First-principles data

tetragonal Al₂SiTe (space group I-42d), (110) face, 10.5 Å thick layer by GGA-PBEsol -> surface energy σ 0.71 J m-2
orthorhombic lead aluminate (space group Ama2) by GGA-PBEsol -> formation enthalpy -2.54 eV per atom
InGa4NAs4 (space group R3m), Cd substituting for Ga (site 1 of 4), 1 in 16 by PET-OMat-S (machine-learned potential) -> substitution energy 1.11 eV
rhombohedral Mg₂Ga (space group R32), (10-10) face, 9.2 Å thick layer by r²SCAN -> density of states within about 0.2 eV of the Fermi energy 0.378 states/eV per atom